Calculated properties

When a free-standing 0.8 nm thick (0001) film of molybdenum phosphide (MoP) (#187) (5 atomic layers thick, Mo-terminated top and bottom, top side covered with 5.5 ordered Cl adatoms per nm², current in the [1-100] direction at 300 K) is calculated with r2SCAN meta-GGA (remark: not checked against measurements; the adsorbed atoms are so close that they probably repel and overlap; for the clean film: magnetic here, unlike the bulk, perhaps spuriously; for the clean film: functionals differ widely on its moments), the G_bal/G_bal,clean along the same crystal direction is 0.961. We ran RPBE on rescaled r²SCAN geometries on a free-standing 1.1 nm thick (100) film of Mo (Im-3m) (7 atomic layers, with 10.1 H atoms/nm² adsorbed in an ordered layer on the top face, 300 K, current along [011]) (remark: not checked against measurements; for the clean film: functionals differ widely on its moments) and found that its G_bal/G_bal,clean along the same crystal direction is 0.840.